DFT results

With HSEsol, we obtain for defect chalcopyrite cadmium gallium telluride in No. 82 a theoretical least direct gap of 1.98 eV, a theoretical band gap with spin-orbit coupling of 1.64 eV, a density of 5.75 g/cm³ and an energy above competing phases of -17 meV/atom. In experiments on it, the density is 5.77 g/cm³ (defect chalcopyrite). Calculations on LaInS$_{3}$ in No. 62 with DFT-HSE06 yield a theoretical least direct gap of 2.02 eV and a theoretical band gap with spin-orbit coupling of 1.80 eV. With HSE06+D3, we obtain for ordered Hg$_{0.5}$Zn$_{0.5}$Te$_{0.5}$Se$_{0.5}$ in No. 160 a theoretical least direct gap of 0.67 eV, a theoretical band gap with spin-orbit coupling of 0.44 eV, a density of 7.08 g/cm³ and an energy above competing phases of 80 meV/atom. With DFT-HSE06, we obtain for AgMg2AlSe4 in I-42m a theoretical least direct gap of 2.90 eV, a density of 4.05 g/cm³ and an energy above competing phases of -2 meV/atom.